Computed values

[r²SCAN] MAX-phase V₂GaC(101̄1) surface, top layer half a plane of C, then Ga: mean tensile surface stress (τ11 + τ22)/2 = 1.5 N/m
[r²SCAN+rVV10] CeSb2 in Cmce, (110) surface, ending in CeSb2 over CeSb2: mean tensile surface stress (τ11 + τ22)/2 = 0.5 N/m
[r²SCAN] Ni₃InN(111) surface in Pm3̄m, #221, top layer half a plane of N, then Ni₃In: mean tensile surface stress (τ11 + τ22)/2 = 2.5 N/m
[r²SCAN] CeRu₂P₂(103) surface in I4/mmm, #139, top layer Ru, then P: mean tensile surface stress (τ11 + τ22)/2 = -1.0 N/m
[r²SCAN] TiMnFeGe in F-43m, (110) surface, ending in TiMnFeGe over TiMnFeGe: mean tensile surface stress (τ11 + τ22)/2 = 2.0 N/m
[r²SCAN] Ta₅Ni₄P₄(001) surface in I4/m, #87, top layer Ta₅Ni₄P₄, then Ta₅Ni₄P₄: mean tensile surface stress (τ11 + τ22)/2 = 3.2 N/m
[r²SCAN] alpha-AgF2 in Pbca, (100) surface, ending in half a plane of Ag over F: mean tensile surface stress (τ11 + τ22)/2 = -1.0 N/m
[r²SCAN] Ba₃Mg₇In₄(010) surface in C2/m, #12, top layer Ba₃Mg₇In₄, then Ba₃Mg₇In₄: mean tensile surface stress (τ11 + τ22)/2 = 0.7 N/m
[r²SCAN+rVV10] PdTe2 in P-3m1, (01-11) surface, ending in Te over Pd: mean tensile surface stress (τ11 + τ22)/2 = -0.6 N/m
[r²SCAN+rVV10] Ni2RhTe6 in P-31m, (2-1-12) surface, ending in 3 Te over Ni2Rh: mean tensile surface stress (τ11 + τ22)/2 = 0.8 N/m
[r²SCAN] SrPtIn(001) surface in Pnma, #62, top layer Sr, then Pt: mean tensile surface stress (τ11 + τ22)/2 = 0.9 N/m
[r²SCAN] wurtzite-stannite Cu2CdGeS4 in Pmn21, (010) surface, ending in 2 S over 2 Cu: mean tensile surface stress (τ11 + τ22)/2 = 0.1 N/m
[r²SCAN] B2 TaRu in Pm-3m, (110) surface, ending in TaRu over TaRu: mean tensile surface stress (τ11 + τ22)/2 = 5.4 N/m
[r²SCAN] LaIr2 in Fd-3m, (111) surface, ending in half a plane of Ir over La: mean tensile surface stress (τ11 + τ22)/2 = 3.7 N/m
[r²SCAN] CaNi₂Si(101̄1) surface in P6₃/mmc, #194, top layer half a plane of Si, then Ni: mean tensile surface stress (τ11 + τ22)/2 = 0.8 N/m
[r²SCAN] YAgSb₂(001) surface in P4/nmm, #129, top layer half a plane of Sb, then Y: mean tensile surface stress (τ11 + τ22)/2 = 0.3 N/m
[r²SCAN] hcp rhenium(101̄1) surface in P6₃/mmc, #194, top layer Re, then Re: mean tensile surface stress (τ11 + τ22)/2 = 6.1 N/m
[r²SCAN] WFe₄Pt(110) surface in F4̄3m, #216, top layer half a plane of Fe, then WFe₂Pt: mean tensile surface stress (τ11 + τ22)/2 = 2.5 N/m
[r²SCAN+rVV10] SbSiTe3 in R-3, (10-17) surface, ending in Te over Te (out of SiTe), Si (out of SiTe), Sb, Te and Te: mean tensile surface stress (τ11 + τ22)/2 = 0.2 N/m
[r²SCAN] Tb2Al3Si2 in C2/m, (001) surface, ending in half a plane of Al over Al and Tb: mean tensile surface stress (τ11 + τ22)/2 = 0.2 N/m
[r²SCAN+rVV10] Ba₁₀Bi₄O₃(101) surface in I4/mmm, #139, top layer half a plane of BaO, then Ba, BaO and Ba: mean tensile surface stress (τ11 + τ22)/2 = 0.8 N/m
[r²SCAN+rVV10] Ba3SiI2 in Fddd, (001) surface, ending in half a plane of Ba over I: mean tensile surface stress (τ11 + τ22)/2 = 0.0 N/m
[r²SCAN] Y₂Mg₁₇(011̄2) surface in R3̄m, #166, top layer half a plane of Mg, then 3 Mg and 3 Mg: mean tensile surface stress (τ11 + τ22)/2 = 0.5 N/m
[r²SCAN] SrIrO4 in Pbcm, (102) surface, ending in O over O and O: mean tensile surface stress (τ11 + τ22)/2 = 1.6 N/m